Formula & Symmetry & Functional & Result \\
\hline
C4H8BF4LiO & P21/c & r2SCAN+rVV10 & hole density-of-states effective mass 13 m_e; valence-band effective DOS at 300 K 1.2e+21 cm⁻³; energy separation between the two highest valence bands 0.00 eV \\
C$_2$H$_{10}$Li$_2$N$_2$O$_8$S$_2$ & C2/c, no. 15 & r2SCAN+rVV10 & hole density-of-states effective mass 20 m_e; valence-band effective DOS at 300 K 2.3e+21 cm⁻³; energy separation between the two highest valence bands 0.00 eV \\
RhI$_2$Br & C2/m, no. 12 & r2SCAN+rVV10 & hole density-of-states effective mass 3.4 m_e; valence-band effective DOS at 300 K 1.6e+20 cm⁻³; energy separation between the two highest valence bands 0.15 eV \\
YPSe4 & P21/c & r2SCAN+rVV10 & hole density-of-states effective mass 1.9 m_e; valence-band effective DOS at 300 K 6.4e+19 cm⁻³; energy separation between the two highest valence bands 0.06 eV \\
HgFeBrF$_4$ & C2/m, no. 12 & r2SCAN+U+rVV10 & hole density-of-states effective mass 9.4 m_e; valence-band effective DOS at 300 K 7.3e+20 cm⁻³; spacing between the uppermost valence band and the next one of like spin 0.44 eV \\
NaBrF$_6$ & C2/m, no. 12 & r2SCAN+rVV10 & hole density-of-states effective mass 11 m_e; valence-band effective DOS at 300 K 8.7e+20 cm⁻³; energy separation between the two highest valence bands 1.42 eV \\
C$_8$H$_{20}$Br$_4$N$_2$Pb & P2$_1$/c, no. 14 & r2SCAN+rVV10 & hole density-of-states effective mass 1.0 m_e; valence-band effective DOS at 300 K 2.6e+19 cm⁻³; energy separation between the two highest valence bands 0.78 eV \\
Na$_2$IrH$_7$ & C2/c, no. 15 & r2SCAN+rVV10 & hole density-of-states effective mass 2.0 m_e; valence-band effective DOS at 300 K 7.1e+19 cm⁻³; energy separation between the two highest valence bands 0.11 eV \\
RhI3 & C2/m & r2SCAN+rVV10 & hole density-of-states effective mass 4.4 m_e; valence-band effective DOS at 300 K 2.3e+20 cm⁻³; energy separation between the two highest valence bands 0.00 eV \\
Mn2F7 & C2/c & r2SCAN+U+rVV10 & hole density-of-states effective mass 6.3 m_e; valence-band effective DOS at 300 K 3.9e+20 cm⁻³; spacing between the uppermost valence band and the next one of like spin 0.29 eV \\
TaIrSe$_4$ & Cm, no. 8 & r2SCAN+rVV10 & hole density-of-states effective mass 3.1 m_e; valence-band effective DOS at 300 K 1.4e+20 cm⁻³; energy separation between the two highest valence bands 0.10 eV \\
MnPtS$_4$ & C2/m, no. 12 & r2SCAN+rVV10 & hole density-of-states effective mass 1.8 m_e; valence-band effective DOS at 300 K 6.2e+19 cm⁻³; spacing between the uppermost valence band and the next one of like spin 0.33 eV \\
stibioclaudetite (SbAsO$_3$) & P2$_1$/c, no. 14 & r2SCAN+rVV10 & hole density-of-states effective mass 6.1 m_e; valence-band effective DOS at 300 K 3.7e+20 cm⁻³; energy separation between the two highest valence bands 0.00 eV \\
C$_8$H$_8$O$_4$Zn & P$\bar{1}$, no. 2 & r2SCAN+rVV10 & hole density-of-states effective mass 8.4 m_e; valence-band effective DOS at 300 K 6.1e+20 cm⁻³; energy separation between the two highest valence bands 0.12 eV \\
ordered Mg$_{0.5}$Hg$_{0.5}$Cl$_2$ & C2/m, no. 12 & r2SCAN+rVV10 & hole density-of-states effective mass 6.5 m_e; valence-band effective DOS at 300 K 4.1e+20 cm⁻³; energy separation between the two highest valence bands 0.00 eV \\
AuAsSe & P2$_1$/c, no. 14 & r2SCAN+rVV10 & hole density-of-states effective mass 1.1 m_e; valence-band effective DOS at 300 K 2.9e+19 cm⁻³; energy separation between the two highest valence bands 0.05 eV \\
C$_{12}$H$_8$CdN$_8$S$_2$ & P$\bar{1}$, no. 2 & r2SCAN+rVV10 & hole density-of-states effective mass 3.3 m_e; valence-band effective DOS at 300 K 1.5e+20 cm⁻³; energy separation between the two highest valence bands 0.19 eV \\
MoO$_3$Cl & P1, no. 1 & r2SCAN+rVV10 & hole density-of-states effective mass 3.5 m_e; valence-band effective DOS at 300 K 1.7e+20 cm⁻³; energy separation between the two highest valence bands 0.29 eV \\
AgTeBr & P2$_1$/m, no. 11 & r2SCAN+rVV10 & hole density-of-states effective mass 0.78 m_e; valence-band effective DOS at 300 K 1.7e+19 cm⁻³; energy separation between the two highest valence bands 1.04 eV \\
AgRhBr$_4$ & C2/m, no. 12 & r2SCAN+rVV10 & hole density-of-states effective mass 1.3 m_e; valence-band effective DOS at 300 K 3.8e+19 cm⁻³; energy separation between the two highest valence bands 0.53 eV \\
C$_{17}$H$_{14}$CuN$_5$S & P$\bar{1}$, no. 2 & r2SCAN+rVV10 & hole density-of-states effective mass 10 m_e; valence-band effective DOS at 300 K 8.2e+20 cm⁻³; energy separation between the two highest valence bands 0.16 eV \\
Bi4SnS7 & P21/m & r2SCAN+rVV10 & hole density-of-states effective mass 0.65 m_e; valence-band effective DOS at 300 K 1.3e+19 cm⁻³; energy separation between the two highest valence bands 0.33 eV \\
C2H10N2Nd2O16S4 & P-1 & r2SCAN+rVV10 & hole density-of-states effective mass 13 m_e; valence-band effective DOS at 300 K 1.1e+21 cm⁻³; energy separation between the two highest valence bands 0.00 eV \\
AgMoCl$_4$ & C2/c, no. 15 & r2SCAN+U+rVV10 & hole density-of-states effective mass 6.1 m_e; valence-band effective DOS at 300 K 3.8e+20 cm⁻³; spacing between the uppermost valence band and the next one of like spin 0.04 eV \\
HgN2F2 & C2/m & r2SCAN+rVV10 & hole density-of-states effective mass 6.1 m_e; valence-band effective DOS at 300 K 3.7e+20 cm⁻³; energy separation between the two highest valence bands 0.01 eV \\
ZrTe2S6 & C2/m & r2SCAN+rVV10 & hole density-of-states effective mass 1.0 m_e; valence-band effective DOS at 300 K 2.6e+19 cm⁻³; energy separation between the two highest valence bands 0.35 eV \\
MgPSe$_2$S & C2/m, no. 12 & r2SCAN+rVV10 & hole density-of-states effective mass 2.0 m_e; valence-band effective DOS at 300 K 7.1e+19 cm⁻³; energy separation between the two highest valence bands 0.26 eV \\
Mo2SBr2 & Cmcm & r2SCAN+rVV10 & hole density-of-states effective mass 2.0 m_e; valence-band effective DOS at 300 K 7.1e+19 cm⁻³; energy separation between the two highest valence bands 0.46 eV \\
CdAsBr & P21/m & r2SCAN+rVV10 & hole density-of-states effective mass 2.1 m_e; valence-band effective DOS at 300 K 7.7e+19 cm⁻³; energy separation between the two highest valence bands 1.16 eV \\
TlHg3Cl7 & C2/m & r2SCAN+rVV10 & hole density-of-states effective mass 2.1 m_e; valence-band effective DOS at 300 K 7.7e+19 cm⁻³; energy separation between the two highest valence bands 0.33 eV \\
C$_{40}$H$_{24}$N$_6$O$_8$Zn$_2$ & P$\bar{1}$, no. 2 & r2SCAN+rVV10 & hole density-of-states effective mass 4.5 m_e; valence-band effective DOS at 300 K 2.4e+20 cm⁻³; energy separation between the two highest valence bands 0.09 eV \\
PuS2I2 & C2/m & r2SCAN+rVV10 & hole density-of-states effective mass 9.9 m_e; valence-band effective DOS at 300 K 7.9e+20 cm⁻³; spacing between the uppermost valence band and the next one of like spin 0.00 eV \\